- Nb2WZn intermetallic (space group P4/mmm): r2SCAN average interband contribution to Im(ε) in the 800–2500 nm range 45
- CaPtInGa intermetallic (space group Cmc2_1): r2SCAN N(EF) including spin-orbit coupling 0.40 per eV per atom
- rubidium molybdenum arsenide (Rb2Mo3As3) (space group P-6m2): r2SCAN+rVV10 unscreened plasma frequency 1.57 eV, vF,rms 2.76 ×10⁵ m/s, λ × ρ0 63.9 ×10⁻¹⁶ Ω m², lowest free-carrier plasma energy 0.66 eV, largest intraband plasma frequency 2.56 eV, ρλ product along the best axis 27.2 ×10⁻¹⁶ Ω m²
- lithium erbium yttrium selenide (Li3ErY2Se6) (space group C2/m): r2SCAN effective mass of electrons 0.46 mₑ
- sodium nickel protactinium selenide (NaNiPaSe3) (space group Cmcm): r2SCAN electric field gradient Vzz at Na 0.25 ×10²¹ V/m², ηQ(Na) 0.67, absolute value of eQV_zz/h at the sodium nucleus 0.634 MHz, highest Na NQR frequency 0.340 MHz, electric field gradient Vzz at Ni 2.27 ×10²¹ V/m², ηQ(Ni) 0.44
- SrAgF6 (space group R-3m): r2SCAN logarithmic derivative of the magnetic moment with respect to volume 0.04, bulk modulus B 62.8 GPa
- KSnPS4 (space group P21/c): r2SCAN Pugh's ratio B/G 1.31, longitudinal wave velocity 2.74 km/s, shear-wave speed cs 1.69 km/s, Debye-averaged speed of sound 1.86 km/s, ΘD 185 K, κL,min 0.38 W/(m·K)
- Sr2IrIn intermetallic (space group Amm2): r2SCAN CIELAB lightness L* 76, CIELAB red-green coordinate a* -2, b* (CIELAB color) 0.00, chroma in the CIE L*a*b* colour space 2